Simulation summary

When Fe$_{16}$Ir$_7$Ti$_6$ (Fm-3m) is calculated with DFT-PBE, the maximum site-projected spin moment is 2.390 μB.